{"compound": "Ga3AlAs4", "space_group": "P3m1", "system": "(11-20) surface, 10.1 Å film", "method": "GGA-PBEsol", "electron affinity [eV]": 3.81}
{"compound": "InLuO3", "space_group": "#12", "system": "(100) surface, 5.8 Å film", "method": "GGA-PBE", "electron affinity [eV]": 3.85}
{"compound": "Mg3P2", "space_group": "#164", "system": "(11-20) surface, 12.4 Å film", "method": "PBE+D3", "electron affinity [eV]": 3.32}
{"compound": "MgO3Si", "space_group": "#12", "system": "(100) surface, 12.3 Å film", "method": "GGA-PBEsol", "electron affinity [eV]": 3.24}
{"compound": "zinc-blende BP", "system": "(110) surface, 6.4 Å film", "method": "r²SCAN+rVV10", "electron affinity [eV]": 5.13}
{"compound": "chalcopyrite AgAlSe2", "system": "(110) surface, 8.4 Å film", "method": "GGA-PBEsol", "electron affinity [eV]": 4.05}
{"compound": "MoPtSe6Sn", "space_group": "#146", "system": "2D slab, 1 layer", "method": "rev-vdW-DF2", "remark": "doubtful", "electron affinity [eV]": 4.98}
{"compound": "InSb", "system": "(110)-oriented film, about 9 Å thick, with P for the outermost Sb", "method": "PBEsol+D3(BJ)", "electron affinity [eV]": 4.22}
{"compound": "In3P2As", "space_group": "P3m1", "system": "(11-20) surface, 6.4 Å film", "method": "GGA-PBE", "electron affinity [eV]": 4.46}
{"compound": "HfSSe", "space_group": "#156", "system": "2D slab, 3 layers", "method": "HSE06@PBE", "remark": "doubtful: the k-mesh, or the interpolation on it, may be too coarse", "electron affinity [eV]": 4.72}
{"compound": "AsB", "space_group": "#156", "system": "2D slab, 4 layers", "method": "rev-vdW-DF2", "remark": "doubtful", "electron affinity [eV]": 4.43}
{"compound": "cotunnite-type CaH2", "space_group": "#62", "system": "(010) surface, 7.1 Å film", "method": "PBE0@PBE", "remark": "doubtful: the step to a band edge, which was taken from another method's bands, may not hold here", "electron affinity [eV]": 0.71}
{"compound": "Ga2Al3P3As2", "space_group": "Cm", "system": "(010) surface, 3.9 Å film", "method": "GGA-PBE", "electron affinity [eV]": 3.56}
{"compound": "AgGaSbCl", "space_group": "R3m", "system": "(11-20) surface, 8.7 Å film", "method": "PBE+rVV10L", "electron affinity [eV]": 3.76}
{"compound": "PbSSnTe", "space_group": "#160", "system": "(11-20) surface, 8.6 Å film", "method": "PW91", "electron affinity [eV]": 3.68}
{"compound": "Ga2In2Se3Te", "space_group": "#6", "system": "2D slab, 1 layer", "method": "PBE+D3(BJ)", "remark": "doubtful", "electron affinity [eV]": 4.12}
{"compound": "Nb2O5", "space_group": "#59", "system": "(010) surface, 12.9 Å film", "method": "HSE06@PBE", "electron affinity [eV]": 3.87, "experimental value": "Nb2O5 (phase not stated): electron affinity = 4.25 eV (from conduction band minimum versus vacuum)"}
{"compound": "AlNbO4", "space_group": "#60", "system": "(010) surface, 11.3 Å film", "method": "PBE0", "electron affinity [eV]": 3.27}
{"compound": "rhombohedral GeTe", "system": "(11-20) surface, 22.9 Å film", "method": "optB86b-vdW", "electron affinity [eV]": 4.32, "experimental value": "GeTe (R3m): electron affinity = 4.2 eV (2e+20 carriers per cm³, from Al-Al2O3-GeTe junction, tunnelling)"}
{"compound": "AlN", "space_group": "F-43m", "system": "(110) surface, 7.7 Å film", "method": "r²SCAN", "electron affinity [eV]": 2.79, "experimental value": "AlN (wurtzite, P63mc): electron affinity = 1.9 eV (298 K)"}
{"compound": "Al4GaP5", "space_group": "#160", "system": "(11-20) surface, 7.8 Å film", "method": "GGA-PBE", "electron affinity [eV]": 4.30}
{"compound": "O3Y2", "space_group": "#167", "system": "(0001) surface, 12.7 Å film", "method": "GGA-PBE", "electron affinity [eV]": 1.23, "experimental value": "O3Y2 (Ia-3): electron affinity = 1.84 eV"}
{"compound": "Cl3Cr", "system": "2D slab", "method": "HSEsol", "electron affinity [eV]": 4.37}
{"compound": "GaN2Sc", "space_group": "#59", "system": "(010) surface, 6.7 Å film", "method": "GGA-PBE", "electron affinity [eV]": 2.56}
{"compound": "MgS4SeZn4", "space_group": "#160", "system": "(11-20) surface, 7.7 Å film", "method": "r²SCAN", "electron affinity [eV]": 3.25}
{"compound": "BN", "space_group": "#187", "system": "2D slab, 3 layers", "method": "LDA", "electron affinity [eV]": 1.77, "experimental value": "BN (cubic, F-43m): electron affinity = -0.3 eV"}
{"compound": "AlB2N3", "space_group": "#9", "system": "(010) surface, 8.0 Å film", "method": "HSE06@PBE", "electron affinity [eV]": 2.39}
{"compound": "GaS", "system": "Ge_{Ga} in a sheet, 1 in 18", "method": "HSE", "electron affinity [eV]": 3.77}
{"compound": "S5Sc6Se3Te", "system": "2D slab", "method": "GGA-PBE", "remark": "doubtful", "electron affinity [eV]": 5.09}
{"compound": "GeO4Si", "space_group": "#14", "system": "(001) surface, 9.4 Å film", "method": "HSE06@PBE", "electron affinity [eV]": 4.07}
{"compound": "Si3Sn", "space_group": "#42", "system": "(010) surface, 19.3 Å film, hydrogen-capped", "method": "r²SCAN", "electron affinity [eV]": 3.80}
{"compound": "TlSe", "space_group": "I4/mcm", "system": "(101) surface, 5.2 Å film", "method": "LDA", "electron affinity [eV]": 4.12}